Calculated properties

Compound  Symmetry  Case  Theory  Result
GeSSe  C2/m  -  PBE+D3  E$_{f}$ -0.23 eV atom⁻¹
L21 AlCo$_{2}$Cr  -  biaxial ε$_{∥}$ = +2.4%, (001) plane  DFT (PBEsol)  density of electronic states g(E) within roughly 0.2 eV on either side of the Fermi level 0.973 states/eV per atom; mean Fermi speed 1.278 10⁵ m/s; DOS spin polarization near E$_{F}$ 98.99 %; largest single-site spin moment (m$_{max}$) 1.553 μ_B; mean in-plane stress σ$_{∥}$ (positive = tensile) 5.344 GPa
Hf$_{2}$O$_{8}$SiZr  Amm2  fixed Hf$_{2}$ZrTiO$_{8}$ cell  r2SCANh  calculated band gap 4.56 eV
ordered PbSe$_{0.5}$Te$_{0.5}$  R-3m  under 0.5 GPa pressure  AM05  lowest optical-branch frequency at the BZ center (negative for an imaginary mode) 49.24 cm^-1